Simulation summary

We ran DFT (r2SCAN) on orthorhombic MgSr₂Ba₅ [Pmc2₁] and found that its Mg-site Vzz is 0.16 ×10²¹ V/m², its Mg quadrupolar asymmetry parameter ηQ is 0.04, its Mg NQCC (absolute value) is 0.748 MHz and its highest pure quadrupole resonance frequency of magnesium is 0.224 MHz.
We ran DFT (r2SCAN) on orthorhombic In₉Sr₃Ge₂ [Immm] and found that its Ge-site Vzz is 8.69 ×10²¹ V/m², its Ge quadrupolar asymmetry parameter ηQ is 0.48, its Ge NQCC (absolute value) is 41.2 MHz and its highest pure quadrupole resonance frequency of germanium is 6.73 MHz.